Calculated properties

| Formula | Space group | Theory | Result |
|---|---|---|---|
| La3Cu3Bi2Sb2 | I213 | r2SCAN+rVV10 | volumetric mass density 8.61 g/cc; E_hull (compound itself excluded from the hull) 4 meV per atom; cohesive energy 4.45 eV/atom |
| Ta3WOs | I4mm, No. 107 | DFT-r2SCAN | volumetric mass density 18.29 g/cc; E_hull (compound itself excluded from the hull) 34 meV per atom; cohesive energy 8.25 eV/atom; density of states at the Fermi level 0.28 per eV per atom |
| Mg4CuAg3Sb4 | P-43m, No. 215 | DFT-r2SCAN | volumetric mass density 6.06 g/cc; E_hull (compound itself excluded from the hull) 17 meV per atom; cohesive energy 2.74 eV/atom; density of states at the Fermi level 0.09 per eV per atom |
| wurtzite GeSi | P63mc, No. 186 | DFT-r2SCAN | volumetric mass density 3.92 g/cc; E_hull (compound itself excluded from the hull) 28 meV per atom; cohesive energy 4.24 eV/atom |
| Bi2Sn2Te3 | R-3m, No. 166 | r2SCAN+rVV10 | volumetric mass density 7.57 g/cc; E_hull (compound itself excluded from the hull) 54 meV per atom; cohesive energy 2.97 eV/atom; density of states at the Fermi level 0.64 per eV per atom |
| GaGe2Si4As | I-4, No. 82 | DFT-r2SCAN | volumetric mass density 3.90 g/cc; E_hull (compound itself excluded from the hull) 128 meV per atom; cohesive energy 4.00 eV/atom |
| BaPt3O4 | Pm-3n, No. 223 | DFT-r2SCAN | volumetric mass density 12.20 g/cc; E_hull (compound itself excluded from the hull) 172 meV per atom; cohesive energy 4.88 eV/atom; density of states at the Fermi level 0.147 per eV per atom |
| TlBa3N3 | P63/m, No. 176 | DFT-r2SCAN | volumetric mass density 6.41 g/cc; E_hull (compound itself excluded from the hull) 300 meV per atom; cohesive energy 3.55 eV/atom |
| CaTm5MgS8 | Immm, No. 71 | DFT-r2SCAN | volumetric mass density 6.16 g/cc; E_hull (compound itself excluded from the hull) 64 meV per atom; density of states at the Fermi level 0.24 per eV per atom |
| TlCaTiNbO6 | R3, No. 146 | DFT-r2SCAN | volumetric mass density 6.29 g/cc; cohesive energy 6.02 eV/atom |
| FeCo7 | Fm-3m, No. 225 | DFT-r2SCAN | volumetric mass density 8.91 g/cc; cohesive energy 4.71 eV/atom; density of states at the Fermi level 0.59 per eV per atom |
| HgZn2Te3 | Cc, No. 9 | r2SCAN+rVV10 | volumetric mass density 6.57 g/cc; E_hull (compound itself excluded from the hull) 4 meV per atom; cohesive energy 2.34 eV/atom |